First-principles data

1. bare Ru(0001) slab, reaction Ru(dmpd)2 → C14H21Ru* + H* (by C-H scission; Ru(dmpd)2 = bis(2,4-dimethylpentadienyl)ruthenium) at a full inhibitor layer of butanethiol (bound by BuSH → C4H9S* + ½ H2; 5.7 per nm²), less one molecule per cell,, supercell area of 1.57 nm²: optB88-vdW//r²SCAN+rVV10 (remark: not checked against measurements; a product has no bond to the surface, and might desorb) ΔE_rxn (separated reactants → adsorbed products) 0.40 eV
2. bare Mo(110) slab, reaction MoO2Cl2 → MoO2Cl* + Cl* at a full inhibitor layer of trimethylamine (bound by NMe3 → C3H8N* + ½ H2; 3.3 per nm²), supercell area of 1.54 nm²: r²SCAN+rVV10 (remark: not checked against measurements) ΔE_rxn (separated reactants → adsorbed products) -4.28 eV